formula & case & functional & remark & stacking energy relative to AbA Bc [meV per unit cell] & van der Waals gap (distance between facing atomic planes) [Å] & electrostatic potential step Δφ across the slab (vacuum above minus below) [mV] \\
\hline
a bilayer of boron phosphide on MoSSe (Se-Mo-S from the bottom) with its upper layer shifted 5/12 of the cell's long diagonal from AbA Ab stacking & sites lettered from the bottom, anions in capitals, strained to a common lattice, AbA Bc is at 1/3 & r2SCAN+rVV10 & not checked against measurements & 8.69 & 3.415 & -559.3 \\